| formula | space group | method | mass that it can give off as H2 [%] |
|---|---|---|---|
| LiAlH4 | Pban | r²SCAN | 10.62 |